formula	case	functional	remark	core-level Ni 2p3/2 binding energy (from the Fermi level, calibrated to one measured line) [eV]
NiSi(010) (clean surface, Pnma indexing, b = shortest axis)	surface Ni atom (bonded to H and 4 Si, and to Si of the adsorbate; 0.1 Å above the adsorbate-free surface's top heavy atom) beside reacted SiH3 (split into SiH2 (on Ni and Si) and H (on Si)), adsorption density 0.89 nm⁻²	r²SCAN ΔSCF on r²SCAN+rVV10 geometries	its lab check passed, but had no case like this; the thin slab distorts; the surface is metastable, as it has a lower form; its calibration, in a metal, may not carry over; other products may be lower	853.03